Simulation summary

When the (213̄1) surface plane of RhHo₃O₆ in R3̄ is calculated with r²SCAN (remark: may be polar), the surface energy is 1.54 J m⁻².
We ran r²SCAN on the (100) surface of Sr2ZnO3 in Cmc21 and found that its surface energy is 0.71 J m⁻².
We ran r2SCAN+rVV10 on the (110) surface plane of WBa₂O₃F₄ in Cc and found that its surface energy is 0.61 J m⁻².
We ran r²SCAN on the (111) surface plane of Al₂MgSc in P4/mmm and found that its surface energy is 1.38 J m⁻².
When the (123) surface plane of PbBe₂GeP₄ in I4̄ is calculated with r²SCAN (remark: may be polar), the surface energy is 0.90 J m⁻².
When the (132) surface plane of Zn₂MgTe₃ in Imm2 is calculated with r²SCAN, the surface energy is 0.33 J m⁻².
We ran r2SCAN+rVV10 on the (112̄) surface plane of Bi₄Sb₂S₉ in C2/c and found that its surface energy is 0.23 J m⁻².
When the (041) surface plane of Tc₂MoB in Cmcm is calculated with r²SCAN, the surface energy is 3.27 J m⁻².